DFT results

Zn3Te2S in P21 was studied in r2SCANh, where its theoretical band gap equals 2.4 eV.